Simulation summary

HSEsol gives CsRbSnBr2I4 (space group Cm) (remark: doubtful: it includes the strain energy of another functional's geometry) an energy relative to the composition-weighted average of Cs2SnBr2I4 and Rb2SnBr2I4 in their Imm2 forms of -4.262 meV atom⁻¹.